First-principles data

## gaseous CuC3F5O2, the monomer of Cu4(C3F5O2)4 (C3F5O2 has SMILES O=C([O-])C(F)(F)C(F)(F)F), from the crystal with space group P-1, 2 formula units per primitive cell, an ordered model of a disordered crystal
rev-vdW-DF2 results
remark: the crystal's bond lengths may be wrong, to judge by measurements
dipole moment: 4.79 D
lowest harmonic wavenumber: 12 cm-1

## gaseous BMe2(OPh)
PBE0-D3(BJ) results
dipole moment: 0.94 D
HOMO energy: -6.94 eV
computed HOMO-LUMO gap: 6.52 eV
zero-point energy: 454.5 kJ/mol
standard entropy at 298 K: 420 J/(mol K)
harmonic wavenumber of the strongest infrared band: 1363 cm-1

## K + Sn system (two neutral atoms in free space), lowest electronic state found, positive when Sn carries the partial positive charge
scalar-relativistic r2SCAN results
dipole moment (0.25 Å apart): 2.31 D
dipole moment (0.3 Å apart): 2.87 D
dipole moment (0.35 Å apart): 3.14 D
dipole moment (0.4 Å apart): 3.68 D
dipole moment (0.45 Å apart): -3.35 D
dipole moment (0.5 Å apart): -3.62 D

## gaseous Ta2Cl10, from the crystal with space group C2/m, 3 formula units per primitive cell
rev-vdW-DF2 results
dipole moment: 0.00 D
lowest harmonic wavenumber: 44 cm-1
mean Ta-Cl bond length: 2.383 Å

## Cu + Y system (two neutral atoms in free space), lowest electronic state found, positive when Y carries the partial positive charge
scalar-relativistic r2SCAN results
dipole moment (0.6 Å apart): 3.07 D
dipole moment (0.7 Å apart): 4.22 D
dipole moment (0.8 Å apart): 4.92 D
dipole moment (0.9 Å apart): 5.38 D
dipole moment (1 Å apart): 5.54 D
dipole moment (1.1 Å apart): 5.42 D

## Te + Bi system (two neutral atoms in free space), lowest electronic state found, positive when Bi carries the partial positive charge
scalar-relativistic r2SCAN results
dipole moment (1.5 Å apart): -0.49 D
dipole moment (1.6 Å apart): -0.44 D
dipole moment (1.8 Å apart): -0.21 D
dipole moment (2 Å apart): 0.22 D
dipole moment (2.2 Å apart): 0.77 D
dipole moment (2.4 Å apart): 1.34 D

## an isolated pair of neutral V and Lu atoms, lowest electronic state found, positive if the Lu end is positive
scalar-relativistic r2SCAN results
dipole moment (0.7 Å apart): -0.22 D
dipole moment (0.8 Å apart): -1.46 D
dipole moment (0.9 Å apart): -0.63 D
dipole moment (1 Å apart): -0.37 D
dipole moment (1.1 Å apart): -0.21 D
dipole moment (1.2 Å apart): -0.44 D

## gaseous SeO, name: selenium monoxide
ωB97M-V without VV10//ωB97X-D3(BJ) results
dipole moment: 2.28 D

## gaseous Co(C8H17N4)2 (C8H17N4 has SMILES CN(C)N=CC=N[N-]C(C)(C)C), from the crystal with space group P-1, 2 formula units per primitive cell
rev-vdW-DF2 results
dipole moment: 4.03 D
mean Co-N bond length: 1.936 Å

## P + S system (two neutral atoms in free space), lowest electronic state found, positive when S carries the partial positive charge
scalar-relativistic r2SCAN results
dipole moment (0.4 Å apart): -0.80 D
dipole moment (0.45 Å apart): -0.25 D
dipole moment (0.5 Å apart): -0.24 D
dipole moment (0.6 Å apart): 0.33 D
dipole moment (0.7 Å apart): 0.46 D
dipole moment (0.8 Å apart): 0.56 D

## gaseous In(N(CH3)2)(CH3)2
ωB97X-D3(BJ) results
dipole moment: 0.82 D

## B + Hg system (two neutral atoms in free space), lowest electronic state found, positive when Hg carries the partial positive charge
scalar-relativistic r2SCAN results
dipole moment (0.2 Å apart): -0.22 D
dipole moment (0.25 Å apart): -0.50 D
dipole moment (0.3 Å apart): -0.77 D
dipole moment (0.35 Å apart): -0.71 D
dipole moment (0.4 Å apart): -0.53 D
dipole moment (0.45 Å apart): -0.43 D